Calculated properties

According to ωB97X-D3(BJ), the gas-phase protolysis Pt(acac)2 + (CH3)3CNH2 → Pt((CH3)3CNH)(acac) + Hacac (Hacac: acetylacetone (enol), acac: acetylacetonate) has a R_Pt–O (reacting bond in reactant 1) of 1.99 angstrom, a BO_Mayer(Pt–O) of the reacting bond in reactant 1 of 1.21, a Hirshfeld stockholder charge of the first reactant's platinum atom of 0.34 e, a R_H–N (reacting bond in reactant 2) of 1.02 angstrom and a MBO of the reacting H–N bond in reactant 2 of 0.99.